DFT results

| Formula | Symmetry | System | Theory | Theoretical largest Eg near the Fermi energy [eV] | Theoretical highest occupied to lowest unoccupied eigenvalue gap [eV] |
|---|---|---|---|---|---|
| Sn2Pt2S5Se3 | Pm | neutral Se vacancy (site 2 of 3), 24-atom cell | B3PW91 | 0.961 | 0.961 |
| MgHfO3 | R-3, no. 148 | neutral V_Hf center, calculated in a cell of 40 atoms | LDA | 4.337 | 0.000 |
| Pb5CdSe3Te3 | P3m1, no. 156 | - | HSE06 | 0.988 | 0.988 |
| Bi2Si3O9 | P63/m | K substituting for Bi, 1 in 4 | mBEEF | 2.419 | 1.326 |